Calculated properties

CH3 adsorbed on Al/Ni-terminated NiAl(110) precovered with 2.4 acac per nm² (1.64 nm² cell, acac: acetylacetonate) was studied in rev-vdW-DF2 (remark: this method missed its lab check on clean surfaces; the clean surface's cell may differ in width), where its ΔE<sub>ads</sub> relative to the clean surface (positive = weaker adsorption) equals -0.01 eV. COOH adsorbed on Ru(10-15) precovered with 0.6 cymene per nm² (1.69 nm² cell, cymene: p-cymene) was studied in RPBE//rev-vdW-DF2 (remark: the same calculation in rev-vdW-DF2 missed its lab check on clean surfaces; the search may have missed a lower arrangement of the layer; the clean surface's cell may differ in width), where its ΔE<sub>ads</sub> relative to the clean surface (positive = weaker adsorption) equals 0.15 eV. CH<sub>3</sub>OH/Rh(211) precovered with hfac at a density of 1.7 nm⁻² (1.78 nm² cell, hfac: hexafluoroacetylacetonate) was studied in optB88-vdW//rev-vdW-DF2 (remark: the same calculation in rev-vdW-DF2 missed its lab check on clean surfaces; the layer has a lower arrangement that the search missed; the search may have missed a lower arrangement of the layer; the clean surface's cell may differ in width), where its ΔE<sub>ads</sub> relative to the clean surface (positive = weaker adsorption) equals -0.46 eV. Within rev-vdW-DF2, Cu(Me-amd) adsorbed on Al-terminated θ-CuAl2(001) precovered with 6.2 C2H5 per nm² (1.46 nm² cell, Me-amd: N,N'-dimethylacetamidinate) (remark: this method missed its lab check on clean surfaces; the surface itself rearranges; the layer rearranges into a higher form than its reference, and a lower one may exist; an adsorbed state may be short-lived; the layer has a lower arrangement that the search missed) is found to have a ΔE<sub>ads</sub> relative to the clean surface (positive = weaker adsorption) of 1.90 eV. HCOOH on O-precovered Mo(110) (6.2 O/nm²) (slab cell with a surface area of 1.12 nm²) was studied in r2SCAN+rVV10//rev-vdW-DF2 (remark: the same calculation in rev-vdW-DF2 missed its lab check on clean surfaces), where its ΔE<sub>ads</sub> relative to the clean surface (positive = weaker adsorption) equals 0.40 eV. adsorbed Al(CH<sub>3</sub>)<sub>2</sub>Cl on Al<sub>3</sub>Sc(111) (mixed Al/Sc termination, Cl precoverage 8.6 nm⁻²) (slab cell with a surface area of 1.16 nm²) was studied in r2SCAN+rVV10//rev-vdW-DF2 (remark: the same calculation in rev-vdW-DF2 missed its lab check on clean surfaces; an adsorbed state may be short-lived; it binds differently on the clean surface), where its ΔE<sub>ads</sub> relative to the clean surface (positive = weaker adsorption) equals 1.10 eV. Within RPBE//rev-vdW-DF2, Ni(CH2CHCH2)Cp adsorbed on Ni-terminated δ-Ni2Si(100) (axes b < a < c) precovered with 1.9 CH2CHCH2 per nm² (slab cell with a surface area of 1.05 nm²) (remark: the same calculation in rev-vdW-DF2 missed its lab check on clean surfaces; it binds differently on the clean surface) is found to have a ΔE<sub>ads</sub> relative to the clean surface (positive = weaker adsorption) of 1.85 eV. Within rev-vdW-DF2, SiH2CH3 adsorbed on Co/Si-terminated CoSi(100) precovered with 1.9 (EtCp) per nm² (1.56 nm² cell) (remark: this method missed its lab check on clean surfaces; the clean surface's cell may differ in width) is found to have a ΔE<sub>ads</sub> relative to the clean surface (positive = weaker adsorption) of 0.00 eV. atomic H adsorbed on Al-terminated RuAl(100) precovered with 16.1 H per nm² (1.61 nm² cell) was studied in optB88-vdW//rev-vdW-DF2 (remark: the same calculation in rev-vdW-DF2 missed its lab check on clean surfaces; the layer rearranges into a higher form than its reference, and a lower one may exist; the clean surface's cell may differ in width), where its ΔE<sub>ads</sub> relative to the clean surface (positive = weaker adsorption) equals -0.06 eV. SiH<sub>2</sub>I coadsorbed with a pre-existing acetylacetonate adlayer (1.9 acac per nm²) on a Ni/Si-terminated NiSi(111) slab (1.54 nm² cell, acac: acetylacetonate) was studied in optB88-vdW//rev-vdW-DF2 (remark: the same calculation in rev-vdW-DF2 missed its lab check on clean surfaces; the clean surface's cell may differ in width), where its ΔE<sub>ads</sub> relative to the clean surface (positive = weaker adsorption) equals 0.26 eV. Within rev-vdW-DF2, adsorbed MoBr<sub>4</sub> on Si-terminated Mo<sub>3</sub>Si(110) carrying 14.8 pre-adsorbed H per nm² (slab cell with a surface area of 1.35 nm²) (remark: this method missed its lab check on clean surfaces; the layer rearranges into a higher form than its reference, and a lower one may exist; an adsorbed state may be short-lived; it may split as it lands) is found to have a ΔE<sub>ads</sub> relative to the clean surface (positive = weaker adsorption) of 0.53 eV. Within RPBE//rev-vdW-DF2, SiH<sub>2</sub>Cl<sub>2</sub> adsorbed on a silicon-terminated C54 TiSi<sub>2</sub>(111) surface already carrying 4.4 CH<sub>3</sub>CH(CH<sub>3</sub>)O per square nanometer (slab cell with a surface area of 1.36 nm²) (remark: the same calculation in rev-vdW-DF2 missed its lab check on clean surfaces; the surface itself rearranges; the layer rearranges into a lower form than its reference; an adsorbed state may be short-lived; the search may have missed a lower arrangement of the layer; it binds differently on the clean surface) is found to have a ΔE<sub>ads</sub> relative to the clean surface (positive = weaker adsorption) of -0.20 eV. HCOO/Ir(111) precovered with hfac at a density of 1.9 nm⁻² (1.61 nm² cell, hfac: hexafluoroacetylacetonate) was studied in optB88-vdW//rev-vdW-DF2 (remark: the same calculation in rev-vdW-DF2 missed its lab check on clean surfaces; the clean surface's cell may differ in width), where its ΔE<sub>ads</sub> relative to the clean surface (positive = weaker adsorption) equals -0.08 eV. atomic Co adsorbed on Al/Co-terminated CoAl(110) precovered with 6.6 Cl per nm² (slab cell with a surface area of 0.91 nm²) was studied in optB88-vdW//rev-vdW-DF2 (remark: the same calculation in rev-vdW-DF2 missed its lab check on clean surfaces; the program warned about an electronic state), where its ΔE<sub>ads</sub> relative to the clean surface (positive = weaker adsorption) equals -0.07 eV. SiH2Cl adsorbed on Si-terminated tetragonal MoSi2(112) precovered with 3.6 (Cp) per nm² (slab cell with a surface area of 1.65 nm²) was studied in r2SCAN+rVV10//rev-vdW-DF2 (remark: the same calculation in rev-vdW-DF2 missed its lab check on clean surfaces; an adsorbed state may be short-lived; the search may have missed a lower arrangement of the layer; the clean surface's cell may differ in width), where its ΔE<sub>ads</sub> relative to the clean surface (positive = weaker adsorption) equals 0.87 eV.